r²SCAN gives magnesium indium chromium sulfide (Mg2InCr3S8) (space group R-3m) a specific isochoric heat capacity cv at T = 298 K of 0.535 J/(g K). r²SCAN+rVV10 gives KAl2(PO4)2F·4H2O (space group Pba2) a root mean square displacement (RMSD) of H along the crystallographic a axis at 298 K of 0.163 Å, a root-mean-square displacement of hydrogen atoms along b at 298 K of 0.171 Å, a H c-axis RMS displacement at 298 K of 0.153 Å, a root mean square displacement (RMSD) of P along the crystallographic a axis at 298 K of 0.070 Å, a root-mean-square displacement of phosphorus atoms along b at 298 K of 0.072 Å and a P c-axis RMS displacement at 298 K of 0.069 Å. r²SCAN gives SrCa4S5 (space group C2/m) (remark: without LO-TO splitting) a maximum zone-center phonon frequency (no LO-TO splitting) of 282 cm^-1. r²SCAN predicts that NaErSe2 (space group R-3m) (at 300 K) has a median vg of heat-carrying phonons along the direction of lowest κ of 1.1 km/s and a median relaxation time τ of the heat carriers in the most thermally resistive direction of 11 ps. r²SCAN+rVV10 predicts that PdSe6Br2 (space group P-1) (T = 300 K) has a median mean free path Λ of thermal energy carriers of 13 nm, a thermal-conductivity-weighted median phonon group velocity of 1.6 km/s and a median relaxation time of heat-carrying phonons of 7.5 ps. r²SCAN+rVV10 predicts that bismuth gallium telluride (BiGaTe) (space group Pm) has a F_vib including zero-point energy at 50 K of 19 meV per atom, a F_vib including zero-point energy at 100 K of 10 meV per atom, a F_vib including zero-point energy at 200 K of -21 meV per atom, a F_vib including zero-point energy at 298 K of -63 meV per atom, a F_vib including zero-point energy at 600 K of -237 meV per atom and a F_vib including zero-point energy at 1000 K of -528 meV per atom. r²SCAN gives scheelite-type MoSrO4 (space group I41/a) (T = 600 K) a lattice thermal conductivity κL of 2.0 W m-1 K-1, a phonon thermal conductivity of the isotopically pure crystal of 2.1 W m-1 K-1, a κ_lat (grain size 100 nm) of 1.8 W m-1 K-1, a phonon thermal diffusivity of 0.79 mm²/s, a volumetric heat capacity at constant volume of 2.59 MJ/(m³ K) and a heat-capacity-weighted relative anharmonic linewidth (% of phonon frequency) of 4.4. r²SCAN predicts that KTe3O6F (space group R-3) (T = 300 K) has a phonon frequency at 50% of cumulative κ_lat (grain size 100 nm) of 40 cm^-1 and a phonon frequency at 90% of cumulative κ_lat (grain size 100 nm) of 224 cm^-1.